Computed values

We ran DFT (r2SCAN) on polar orthorhombic (Pca21) ZrO2 with uncompensated vacancies on 1.56% of the O sites ((001) film at -2% biaxial strain, Zr32O63 cell) (remark: not checked against measurements) and found that its average low-frequency dielectric constant at constant strain is 24.1, its κ along the surface normal of the film (static, fixed strain) is 26.6, its ε_∞ (mean) is 5.26, its ε_aa(0) at fixed strain, a being the long axis is 20.7, its b-axis static k value at fixed strain is 25.0 and its static dielectric tensor component ε_33 at fixed strain, with 3 along the polar axis c is 26.6.
We ran PBEsol ΔSCF on HSE06 geometries on an O atom (bonded to 1 Al at 1.81 Å and 4 Hf at 2.06 to 2.71 Å; 2.3 Å from the defect's centre; 0.5 Å into the amorphous HfO2 from the interface) at an O vacancy (charge -1; spin moment 1 μB; 1.7 Å into the amorphous HfO2 from the interface) in a stack of non-crystalline HfO₂ layer over a non-crystalline Al₂O₃ underlayer (remark: atoms' shifts narrowly missed their lab check; one small model of the interface; includes a wider rearrangement of the stack) and found that its O 1s initial-state shift referenced to the same atom without the defect is 0.07 eV and its final-state component of the O 1s CLS vs. the same atom in the defect-free cell is -0.27 eV.
When a single gas-phase pair of neutral Nb and Sn atoms (lowest electronic state found, relative to the separate atoms) is calculated with scalar-relativistic Hartree-Fock (remark: not checked against measurements), the potential energy of interaction with the atoms 2.4 Å apart is 0.348 eV.
When a nitrogen monovacancy in GaN (charge 0, spin 1/2, about Cs symmetry, nucleus: N with 4 Ga at 1.94 to 1.95 Å, 3.82 Å from the atom with the most spin, mean of 2 alike) is calculated with PBEsol on HSE06 geometries (remark: the sign means little, as η is near 1), the ¹⁴N nuclear quadrupole coupling constant is 0.34 MHz.